First-principles data

Ge(100)-(2×1) in the aligned arrangement of OH and H, one of each per dimer, the OH all on the same side of the row, recoil ejection of H from the surface, primary knock-on atom H, 0.66 Å deeper than the outermost atom, 1 H–Ge bond to the slab, directed along the normal toward vacuum, 1.28 nm² cell, 0 K; r2SCAN (remark: Bader's method divides the host's own bonds unreliably); pre-recoil average Bader net charge of the germanium atoms bonded to it: 0.28 e